Calculated properties

| crystal | symmetry | system | theory | remark | relaxation volume (charge -2, Fermi level at the valence band top) [Å³] | relaxation volume (charge -2, Fermi level at the conduction band bottom) [Å³] | slope of the formation energy with tensile biaxial strain in the (001) plane (charge -2, Fermi level at the valence band top) [meV/%] | slope of the formation energy with tensile strain under uniaxial stress along [100] (charge -2, Fermi level at the valence band top) [meV/%] |
|---|---|---|---|---|---|---|---|---|
| monoclinic HfO2 | P2_1/c, #14 | Mg-vacancy pair (Mg_Hf–V_O), energetically preferred configuration in each charge state | DD-r2SCAN | not checked against measurements | 1.4 | -1.1 | -54 | -93 |